Calculated properties

Crystal  Space group  Case  Method  Remark  Result
Si₂ON₂  Cmc2₁, no. 36  interstitial Ti atom (Tiᵢ), under the most favourable growth conditions for the dopant, Δμ_Ti = -1.62 eV relative to the elemental phase  r2SCAN with HSE06 band edges  a lower state may be missing; not checked against measurements  formation energy with Fermi level at valence band top (charge +1) 1.01 eV; formation energy with Fermi level at valence band top (charge 0) 5.77 eV; formation energy with Fermi level at valence band top (charge -1) 10.44 eV
zinc-blende GaAs  F4̄3m, no. 216  interstitial Cr atom (Crᵢ), under the most favourable growth conditions for the dopant, Δμ_Cr = -0.07 eV relative to the elemental phase  r2SCAN with HSE06 band edges  a lower state may be missing; not checked against measurements  formation energy with Fermi level at valence band top (charge +2) 1.35 eV; formation energy with Fermi level at valence band top (charge +1) 1.32 eV; formation energy with Fermi level in mid gap 2.00 eV
beta-Si₃N₄  -  interstitial Ar atom (Arᵢ), under the most favourable growth conditions for the dopant, Δμ_Ar = 0 eV relative to the elemental phase  r2SCAN with HSE06 band edges  a lower state may be missing; not checked against measurements  formation energy with Fermi level at valence band top (charge 0) 3.50 eV; formation energy with Fermi level in mid gap 3.50 eV
zirconium oxide ZrO₂  Pca2₁, no. 29  interstitial Zn atom (Znᵢ), under the most favourable growth conditions for the dopant, Δμ_Zn = 0 eV relative to the elemental phase  r2SCAN with HSE06 band edges  a lower state may be missing; not checked against measurements  formation energy with Fermi level at valence band top (charge +2) -2.96 eV; formation energy with Fermi level at valence band top (charge +1) 1.39 eV; formation energy with Fermi level at valence band top (charge 0) 5.27 eV; formation energy with Fermi level in mid gap 2.53 eV
2H-MoS2  P63/mmc  interstitial C, in the growth that favours it most, with chemical potentials relative to the elements of 0 eV for C  r2SCAN+rVV10 with HSE06 band edges  a lower state may be missing; the defect may not keep this charge in a larger cell; not checked against measurements  formation energy with Fermi level at valence band top (charge +1) 4.04 eV
hafnium zirconium oxide HfZrO₄  P1̄, no. 2  interstitial Ti atom (Tiᵢ), ordered alloy, chemical potentials referenced to the elemental phases  HSE06 hybrid DFT  a lower state may be missing; a hybrid suits this metal reservoir poorly; not checked against measurements  formation energy with Fermi level at valence band top (charge 0) 3.29 eV
C  Fd3̄m, no. 227  substitutional Mo (Mo_C), at the chemical-potential limit giving the lowest formation energy, Δμ(Mo) = -0.43 eV, Δμ(C) = 0.12 eV (elemental references)  r2SCAN with HSE06 band edges  not converged with the cell's size; not checked against measurements  formation energy with Fermi level at valence band top (charge +1) 11.82 eV; formation energy with Fermi level at valence band top (charge 0) 12.70 eV; formation energy with Fermi level at valence band top (charge -1) 16.80 eV; formation energy with Fermi level at valence band top (charge -2) 22.15 eV; formation energy with Fermi level in mid gap 12.70 eV
romarchite (SnO)  -  interstitial Cr atom (Crᵢ), under the most favourable growth conditions for the dopant, Δμ_Cr = -1.87 eV relative to the elemental phase  r2SCAN+rVV10 with HSE06 band edges  an unsure finite-size correction; a lower state may be missing; not checked against measurements  formation energy with Fermi level at valence band top (charge +1) 3.27 eV; formation energy with Fermi level at valence band top (charge 0) 3.54 eV; formation energy with Fermi level at valence band top (charge -1) 4.23 eV; formation energy with Fermi level in mid gap 3.41 eV